gas-phase NbF$_4$(NCO) fragmenting into NbF$_3$(NCO) and atomic fluorine
functional: CCSD(T)//ωB97X-D3(BJ)
remark: not checked against measurements
bond cleavage energy at 0 K: 5.22 eV

sphalerite-type GaN with Sr and Ti occupying 25% and 25% of the cation sublattice, respectively, zero stress, one Ga$_{24}$Sr$_{12}$Ti$_{12}$N$_{48}$ special quasirandom structure (SQS)
functional: HSE06 on r²SCAN+rVV10 geometries
remark: this method missed its lab check
calculated band-gap energy (counting any defect levels): 1.73 eV

clean (0001) surface of ruthenium, band of the symmetric Ru-Si stretch of SiH bonded to three Ru (one mode per cell) at the reacting site after the step SiH3* → SiH2* + H* (earlier: SiH4 dissociates at its bond to H), slab model with a cell area of 1.0 nm²
functional: rev-vdW-DF2
remark: such values missed their lab check in r2SCAN+rVV10; other bonds also changed, which the equation doesn't show; the product may have lower forms
harmonic normal-mode frequency: 416 cm⁻¹

SiH$_3$SiH$_2$(ads) → SiH$_3$(ads) + SiH$_2$(ads) on mixed-terminated (Si/Ti) Ti$_5$Si$_3$(0001)
functional: harmonic transition-state theory on RPBE//rev-vdW-DF2
remark: the program warned about an electronic state; an earlier saddle may be higher
base-10 logarithm of the forward reaction rate constant in s⁻¹ at 200 °C: 6.3
base-10 logarithm of the forward reaction rate constant in s⁻¹ at 300 °C: 7.5
base-10 logarithm of the forward reaction rate constant in s⁻¹ at 400 °C: 8.3
log10 of the reverse rate coefficient in s⁻¹ per surface site at 300 °C, for unit coverages of the reacting species: 1.1

amorphous GeS2, one HCl molecule, at one cell's lowest site, centred 3.56 Å from the nearest atom of the undisturbed glass, closest contact H to S 2.37 Å
functional: r²SCAN on r²SCAN+rVV10 geometries
remark: not checked against measurements; a learned potential made the glass; for the intact gas, which may also react with the glass
ΔE$_{sol}$ (free gas → dissolved state, negative if exothermic): -0.23 eV

clean (100) surface of copper, O atom (bonded to H and O, and to Cu of the surface; one of 2 alike) of intact adsorbed H2O2, adsorption density 0.99 nm⁻²
functional: PBEsol ΔSCF on r²SCAN+rVV10 geometries
remark: at best metastable, as a reacted form is lower
O 1s core-level binding energy (CLBE, Fermi-level reference, aligned to one measured peak): 532.31 eV

TiN(111), with a full layer of O in the places of the next N, one impact of a neutral 25 eV Ar atom, incident along the normal, on a line that passes 0.46 Å from O 0.9 Å above the top and 1.34 Å from Ti at the top, slab at 0 K, depths below the host's highest atom, negative above it
functional: r²SCAN molecular dynamics
remark: one trajectory, not a mean
projectile KE after 68.5 fs: 0.74 eV
projectile KE after 93.5 fs: 1.96 eV
projectile KE after 113.1 fs: 2.39 eV
projectile KE after 132.7 fs: 2.58 eV
projectile KE after 151 fs: 2.82 eV
projectile KE after 169.3 fs: 2.87 eV

w-aluminium nitride, point defect Li$_\text{Al}$, charge +1, spin 3/2, about C3v symmetry, nucleus: Al with 4 N at 1.87 to 1.91 Å, 3.14 Å from the atom with the most spin, mean of 3 alike
functional: r²SCAN on HSE06 geometries
aluminum-27 nuclear quadrupole coupling eQV_zz/h: -2.35 MHz
net unpaired spin inside the atomic Voronoi polyhedron: 0.000 electrons

gas-phase oxidative addition Mo(EtCp)2 + H2O → MoH(EtCp)2(OH)
functional: ωB97M-V//ωB97X-D3(BJ)
Eckart tunneling correction factor for the highest transition state on the singlet pathway at 100 °C: 3.8
Eckart tunneling correction factor for the highest transition state on the singlet pathway at 200 °C: 2.2
Eckart tunneling correction factor for the highest transition state on the singlet pathway at 300 °C: 1.7
Eckart tunneling correction factor for the highest transition state on the singlet pathway at 400 °C: 1.4

bare a-Al$_2$O$_3$, surface Al atom (bonded to 4 O, and to P of the adsorbate; 1.2 Å below the adsorbate-free surface's top heavy atom) beside intact adsorbed PH3, adsorption density 0.90 nm⁻²
functional: HSE06 ΔSCF on r²SCAN+rVV10 geometries
remark: its lab check passed, but had no case like this; one small patch, and a learned potential made the glass
XPS chemical shift of Al 2p3/2 from the substrate component: 0.22 eV

β-Si$_3$N$_4$(0001) surface terminated with 6.0 OH and 6.0 NH per nm², band of the Si-O stretch of O bonded to Hf and Si (mixed with the Hf-O stretch of O bonded to Hf and Si; one mode per cell) at the reacting site after the step O-H* + HfCl4 → O-HfCl3* + HCl, slab model with a cell area of 1.5 nm²
functional: rev-vdW-DF2
remark: the product may have lower forms
mean bond distance of the stretching bonds: 1.650 Å

Si$_{30}$C$_{10}$O$_{55}$H$_{30}$ supercell representing OSG (SiCOH) with 1 terminal methyl per 3 Si, reaction Si-CH3 + H2S → Si-SH + CH4 of one molecule with one Si-CH3 bond, at one 1.84 Å bond picked for a low product, with the attacked Si bonded to 3 O and 1 C, and the leaving C to 3 H and 1 Si at angles of 110°, 111° and 112° to the bond, with the molecule beside it, before it reacts
functional: r²SCAN+rVV10
remark: the glass is a bond-switching model
separation between the Si under attack and the departing C: 1.84 Å
Si···S separation of the attacked centre and the guest molecule's S: 6.24 Å
interatomic distance between the reacting molecule's S and the migrating H: 1.34 Å
interatomic distance between the departing C and the migrating H: 4.73 Å

gaseous SiEtCl, name: chloro(ethyl)silicon
functional: binary-encounter-Bethe (BEB) theory on G0W0 levels//ωB97X-D3(BJ)
remark: not checked against measurements
Maxwellian-averaged ionization rate coefficient at an electron temperature of 2 eV: 4.4e-16 m³/s
Maxwellian-averaged ionization rate coefficient at an electron temperature of 3 eV: 3.3e-15 m³/s
Maxwellian-averaged ionization rate coefficient at an electron temperature of 5 eV: 2e-14 m³/s
Maxwellian-averaged ionization rate coefficient at an electron temperature of 10 eV: 1e-13 m³/s

ordered Hf$_{0.5}$Zr$_{0.5}$O$_2$ [Pc], Al$_\text{Zr}$-W$_\text{Hf}$ associate, polar orthorhombic phase, Hf and Zr in alternate (001) planes, charge 0, spin 1/2, about C1 symmetry, nucleus: Zr with 7 O at 2.03 to 2.31 Å, 3.45 Å from the atom with the most spin
functional: HSE
net unpaired spin inside the atomic Voronoi polyhedron: 0.001 electrons
site-projected net spin of s character (PAW sphere): 0.001 electrons

a free-standing (101) film of 6 cation layers cut from tetragonal (P42/nmc) Hf0.5Zr0.5O2, indexed on a 3.6 × 3.6 × 5.2 Å cell, Hf and Zr in alternate planes, with 2 H2O taken up on each face, doped with 2 Gd for Hf and 1 O vacancy per 45 Å² cell, dopants in the outermost cation layer at the face with the higher vacuum level before doping
functional: r²SCAN+rVV10
remark: not checked against measurements
solution energy relative to bixbyite Gd$_2$O$_3$ and monoclinic HfO$_2$: -0.761 eV per Gd

non-crystalline In-Zn oxide of metal composition In:Zn = 1:5, O atom (neighbours Zn at 1.98 Å (which has 4 O), In at 2.05 Å (4 O), In at 2.07 Å (5 O); 2.35 Å from the defect) at an O vacancy (charge +2; the missing O was bonded to 2 In and 2 Zn; nearest metals In at 2.4 Å, In at 2.5 Å, Zn at 2.6 Å, Zn at 2.6 Å and Zn at 3.4 Å)
functional: r²SCAN with a full core hole
remark: such values missed their lab check; a learned potential made the glass
ΔE$_{onset}$ (O K-edge XAS, relative to the same atom without the defect): -0.02 eV
O K-edge absorption centroid shift relative to the same atom without the defect: -0.10 eV